{"formula": "tetragonal HfCs2BrI5", "sg": "I4mm", "xc": "DFT-HSE06", "calculated largest energy gap near the Fermi level [eV]": 3.002, "calculated energy separation between the highest filled and lowest empty states [eV]": 3.002}
{"formula": "triclinic MoO3", "sg": "P1", "xc": "DD-RSH-CAM", "calculated largest energy gap near the Fermi level [eV]": 3.803, "calculated energy separation between the highest filled and lowest empty states [eV]": 3.803, "observed": "MoO3 (α, orthorhombic): band gap 3.0 eV (bulk, approximate value)"}